Computed values

tetragonal Au2MnSn (space group P4/mmm, #123) was studied in r²SCAN + SOC, where its manganese orbital moment m_orb for S ∥ c equals -0.001 μB, its tin orbital moment m_orb for S ∥ c equals -0.002 μB, its mL(Mn) with spins along the a direction equals -0.007 μB and its mL(Sn) with spins along the a direction equals -0.006 μB. monoclinic KMnSnCl5 (space group C2/c, #15) was studied in r²SCAN + SOC, where its Mn orbital magnetic moment (spin quantization axis along [1 0 0.14]) equals 0.005 μB and its Mn orbital moment for magnetization along the b axis equals 0.005 μB. Within r²SCAN + SOC, tetragonal YCo4Si2 (space group P42/mnm, #136) is found to have an yttrium orbital moment m_orb for S ∥ c of -0.014 μB, a silicon orbital moment m_orb for S ∥ c of -0.003 μB, a mL(Y) with spins along the a direction of -0.009 μB and a mL(Si) with spins along the a direction of -0.002 μB. Within r²SCAN + SOC, tetragonal ScCo2Zn4 (space group I4/mmm, #139) is found to have a m_orb(Co) for M ∥ [1 −1 0] of 0.081 μB. CoNiRhPt (space group I-4m2) was studied in r²SCAN + SOC, where its nickel orbital moment m_orb for S ∥ c equals 0.039 μB, its rhodium orbital moment m_orb for S ∥ c equals 0.040 μB, its platinum orbital moment m_orb for S ∥ c equals 0.113 μB and its mL(Ni) with spins along the a direction equals 0.034 μB. Sr2MnZn2As2O2 (space group I4/mmm) was studied in r²SCAN + SOC, where its manganese orbital moment m_orb for S ∥ c equals -0.001 μB and its mL(Mn) with spins along the a direction equals 0.002 μB. Within r²SCAN + SOC, monoclinic V2Cr2C3 (space group C2/m, #12) is found to have a Cr orbital magnetic moment (spin quantization axis along [−0.70 0 1]) of -0.007 μB. tetragonal Fe2NiAu (space group P4/mmm, #123) was studied in r²SCAN + SOC, where its iron orbital moment m_orb for S ∥ c equals 0.059 μB, its nickel orbital moment m_orb for S ∥ c equals 0.036 μB, its mL(Fe) with spins along the a direction equals 0.057 μB and its mL(Ni) with spins along the a direction equals 0.041 μB. tetragonal Rb3Mn2I2Br5 (space group I4/mmm, #139) was studied in r²SCAN + SOC, where its manganese orbital moment m_orb for S ∥ c equals 0.012 μB, its iodine orbital moment m_orb for S ∥ c equals 0.002 μB, its m_orb(Mn) for M ∥ [1 −1 0] equals 0.018 μB and its m_orb(I) for M ∥ [1 −1 0] equals 0.002 μB. Within r²SCAN + SOC, trigonal Rb3Mn2SnCl9 (space group P-3m1, #164) is found to have a manganese orbital moment m_orb for S ∥ c of 0.005 μB and a mL(Mn) with spins along the a direction of 0.005 μB. FeZn8 (space group I4/mmm) was studied in r²SCAN + SOC, where its m_orb(Fe) for M ∥ [110] equals 0.059 μB and its m_orb(Fe) for M ∥ [1 −1 0] equals 0.058 μB. Within r²SCAN + SOC, Hf6FeGa2 (space group P-62m) is found to have an iron orbital moment m_orb for S ∥ c of 0.040 μB. tetragonal FeZnAl2 (space group P4/mmm, #123) was studied in r²SCAN + SOC, where its iron orbital moment m_orb for S ∥ c equals 0.030 μB and its mL(Fe) with spins along the a direction equals 0.034 μB. Within r²SCAN + SOC, monoclinic AlCrSe3 (space group P21/m, #11) is found to have a Cr orbital moment for magnetization along the b axis of -0.002 μB and a Cr orbital magnetic moment (spin quantization axis along [−0.41 0 1]) of -0.002 μB. Within r²SCAN + SOC, rhombohedral Ag2Mn(BO3)2 (space group R-3, #148) is found to have a manganese orbital moment m_orb for S ∥ c of -0.014 μB and a Mn orbital magnetic moment (spin quantization axis along [1 −0.85 0]) of -0.015 μB. Fe14GaAl (space group Cmmm) was studied in r²SCAN + SOC, where its aluminum orbital moment m_orb for S ∥ c equals -0.002 μB and its mL(Al) with spins along the a direction equals -0.002 μB. rhombohedral Y3FeCo8 (space group R-3m, #166) was studied in r²SCAN + SOC, where its iron orbital moment m_orb for S ∥ c equals 0.052 μB and its mL(Fe) with spins along the a direction equals 0.050 μB. monoclinic Mn2ZnN (space group C2/m, #12) was studied in r²SCAN + SOC, where its m_orb(Mn) for M ∥ [103] equals 0.002 μB and its Mn orbital moment for magnetization along the b axis equals 0.002 μB. Ni2Pt6Al (space group C2/m) was studied in r²SCAN + SOC, where its Ni orbital magnetic moment (spin quantization axis along [0.27 0 1]) equals 0.021 μB and its Ni orbital magnetic moment (spin quantization axis along [1 0 −0.02]) equals 0.021 μB. Within r²SCAN + SOC, Fe2Ni9Ag (space group P4/mmm) is found to have an iron orbital moment m_orb for S ∥ c of 0.053 μB and a mL(Fe) with spins along the a direction of 0.051 μB. NbCoIr2 (space group Amm2) was studied in r²SCAN + SOC, where its Co orbital magnetic moment (spin quantization axis along [0 −0.15 1]) equals 0.055 μB. cubic ScMn3C (space group Pm-3m, #221) was studied in r²SCAN + SOC, where its m_orb(Mn) for M ∥ [1 −1 −1] equals 0.009 μB and its m_orb(Mn) for M ∥ [110] equals 0.009 μB. Within r²SCAN + SOC, tetragonal MnFeSn4 (space group I422, #97) is found to have a m_orb(Mn) for M ∥ [1 −1 0] of 0.035 μB, a m_orb(Fe) for M ∥ [1 −1 0] of 0.080 μB, a manganese orbital moment m_orb for S ∥ c of 0.018 μB and an iron orbital moment m_orb for S ∥ c of 0.086 μB. triclinic Gd2Cu(SO4)2(TeO3)2 (space group P-1, #2) was studied in r²SCAN + SOC, where its Gd orbital magnetic moment (spin quantization axis along [0.18 1 −0.48]) equals 0.016 μB, its Cu orbital magnetic moment (spin quantization axis along [0.18 1 −0.48]) equals 0.059 μB, its Gd orbital magnetic moment (spin quantization axis along [1 −0.06 −0.58]) equals 0.015 μB and its Cu orbital magnetic moment (spin quantization axis along [1 −0.06 −0.58]) equals 0.058 μB.